Calculated properties

When the etch step (*N)ZrF3 + HF(g) + H2O(g) → *NH + H2O(g) + ZrF4(g) (HF breaking the last Zr-N back bond, with H2O as the proton's relay; once the site has reacted with 2 HF; Zr in place of the reacting Si atom; the site also has a dative bond to *NH2) on β-Si3N4(0001) surface with 6.0 NH2 groups and 6.0 NH groups per nm² (cell area 1.50 nm²) is calculated with r2SCAN+rVV10, the slab valence band maximum (VBM) including surface states, relative to vacuum, before reaction is -5.08 eV, the vacuum-aligned LUMO level of the starting slab is -1.19 eV, the highest occupied eigenvalue of the reacted slab, referenced to the vacuum level, with no gas-phase products present is -4.28 eV and the E_LUMO of the reacted slab (E_vac = 0, any gas product removed) is -0.55 eV.

When one H2 molecule in amorphous SnO2 network (at one cell's bottleneck, in a ring of 4 Sn and 4 O atoms, centred 1.63 Å from the nearest atom of the undisturbed glass, closest contact H to O 1.95 Å) is calculated with r2SCAN+rVV10 (remark: not checked against measurements; a learned potential made the glass; for the intact gas, which may also react with the glass; a lower path may be missing), the permeation barrier (highest point on the lowest-barrier path through the glass, relative to the free gas) is 2.54 eV, the diffusion energy barrier ΔE_diff (top of the easiest pathway through the glass, with the lowest-energy site as zero) is 2.08 eV and the ZPE correction to the permeation barrier is 0.22 eV.

We ran DFT (r2SCAN) on Sb on Si's site next to Te on Si's site in diamond cubic Si (Fd-3m) (net spin 0 μB at charge +3 and 1 μB at charge +2) (remark: the pair isn't bound at some charges; one charge would lose its carrier to a band; from an extrapolated curve; such barriers missed their lab check, and real ones can be far lower) and found that its classical hole-capture energy barrier from the crossing of the configuration-coordinate curves, initial charge +2 is 0.19 eV.

We ran binary-encounter-Bethe (BEB) theory on G0W0 levels//ωB97X-D3(BJ) on gaseous SnCl3(NSi2H6) (name: trichloro(disilylamido)tin) (remark: not checked against measurements) and found that its total electron-impact ionization cross section Q_ion(12 eV) is 0.170 Å², its total electron-impact ionization cross section Q_ion(15 eV) is 3.01 Å², its total electron-impact ionization cross section Q_ion(20 eV) is 9.08 Å², its total electron-impact ionization cross section Q_ion(30 eV) is 17.1 Å², its total electron-impact ionization cross section Q_ion(50 eV) is 22.9 Å² and its total electron-impact ionization cross section Q_ion(70 eV) is 23.6 Å².

When the reaction H2O(g) → O(surface) + H2(g) on O-covered Ag(100) at a coverage of 3.0 O atoms/nm², starting from the clean surface (1.33 nm² supercell) is calculated with r2SCAN+rVV10 (remark: this method missed its lab check), the average reaction energy from zero to this coverage is 1.45 eV.

We ran ωB97M-V//ωB97X-D3(BJ) on the gas-phase oxidative addition NbCp(CO)3 + HI → NbHCpI(CO)3 (remark: this method missed its lab check on transition metals' reaction enthalpies) and found that its molar reaction enthalpy ΔrH at T = 298 K is -203.7 kJ mol⁻¹, its Gibbs free energy of the products relative to the reactants at 100 °C and 1 bar is -145.7 kJ mol⁻¹, its Gibbs free energy of the products relative to the reactants at 200 °C and 1 bar is -129.8 kJ mol⁻¹, its Gibbs free energy of the products relative to the reactants at 300 °C and 1 bar is -114.0 kJ mol⁻¹ and its Gibbs free energy of the products relative to the reactants at 400 °C and 1 bar is -98.2 kJ mol⁻¹.

When an O atom (neighbours Ga at 1.88 Å (which has 4 O), Ga at 1.89 Å (4 O), Ga at 1.91 Å (4 O)) in a-GaZnO (Ga:Zn = 5:1) (sample 5, generated by quenching, no defect introduced, smeared by 1 eV, energy axis anchored to the peak position measured for ZnO) is calculated with LAK with a full core hole on r2SCAN geometries (remark: such values missed their lab check; a learned potential made the glass), the photon energy at which the O K-edge absorption cross section first reaches 0.25 Mb is 533.22 eV, the spectral centroid Ec of the oxygen K-edge absorption in the range 528 to 548 eV is 538.50 eV, the position of the 1st of 3 absorption peaks at the O K edge is 535.2 eV, the photon energy of O K-edge absorption peak 2 of 3 is 538.3 eV and the O K-edge XAS peak energy E_peak (3rd of 3) is 545.3 eV.

When gaseous Fe(CO)2(py) (name: dicarbonyl(pyridine)iron) is calculated with ωB97M-V//ωB97X-D3(BJ) (remark: not checked against measurements; spin-contaminated), the first adiabatic ionization energy is 5.42 eV.

When the removal of one surface atom as TiF4(g) on restructured form of adsorbate-free C54-TiSi2(001) after adsorbing 23.0 F per nm² (1.57 nm² supercell) is calculated with r2SCAN+rVV10 (remark: not checked against measurements; a rebuilt layer, which a real surface needn't reach; an upper bound; r2SCAN+rVV10's magnetism here may be an artefact), the lowest-energy removal cost among the sites examined, any ligands taken off the surface is 3.50 eV.

When gaseous Ga2(C4H7O3)2(Me)4 in the saturated vapor over solid Ga2(C4H7O3)2(Me)4 (C4H7O3 has SMILES COC(=O)C(C)[O-]) (molecular crystal, space group P21, 2 formula units per primitive cell) is calculated with PBE0-D4//rev-vdW-DF2 (remark: the same calculation in rev-vdW-DF2 missed its lab check on differences between like compounds; melting and decomposition are ignored; this method overstates metal-organics' vapor pressures, on average over tenfold), the vapour-phase mole fraction at the temperature where the vapour pressure reaches 1 Torr is 0.99.

We ran r2SCAN+rVV10//rev-vdW-DF2 on adsorbed Ni(CO)4 on Al-terminated NiAl(100) (remark: the same calculation in rev-vdW-DF2 missed its lab check; some starts fell apart, so it may be short-lived) and found that its adsorption energy (negative values indicate binding) is -2.44 eV and its reaction energy to form it from solid nickel and gaseous CH4, H2O and H2 is 6.88 eV.

We ran r2SCAN on r2SCAN+rVV10 geometries on the reaction Si-Si + HCl → Si-Cl + H-Si of one molecule with one Si-Si bond in amorphous SiOₓ with x = 1.75 (modelled as Si40O70) (at one 2.29 Å bond picked as typical, with the attacked Si bonded to 3 O and 1 Si, and the leaving Si to 3 O and 1 Si at angles of 108°, 109° and 111° to the bond) (remark: barely checked against measurements; the glass is a bond-switching model; other bonds change too; probably about 0.2 eV too low, to judge by coupled cluster on molecules) and found that its ETS (vs. free gas + empty glass) is 1.91 eV and its activation energy Ea from the lowest-energy pre-reaction state at the bond is 2.09 eV.